DFT results

r2SCAN+rVV10 gives the etch step *ReO + *O → ReO2(g) (the Re is an adatom, and takes O from the terrace) on Re(0001) with 3.8 O/nm² on the terrace (1.05 nm² supercell) a rhenium-oxygen distance in the transition-state geometry, for the bond that forms of 2.81 Å, a Re-O distance at the transition state, a bond that the reaction breaks, shorter of two of 2.02 Å, a Re-O interatomic distance at the saddle point, longer of two bonds the reaction breaks of 2.05 Å and a lower bound on the imaginary frequency of the first-order saddle point of 53 1/cm.